crystal  symmetry  method  remark  result
ordered Ge0.25Si0.75  Pmn21  PBE  -  lattice constant a 3.895 Å; lattice constant b 6.434 Å; lattice constant c 6.744 Å; density 3.083 g/cm³; mean distance to the nearest neighbour 2.374 Å
ScGe2SbS5  P3m1  r2SCAN  -  calculated band gap 0.91 eV
Nb4CN3  P-6m2  r2SCAN  -  calculated band gap 0.00 eV
ReSTe  Pm  PBE  doubtful: it includes the strain energy of another functional's geometry  energy of formation -0.13 eV per atom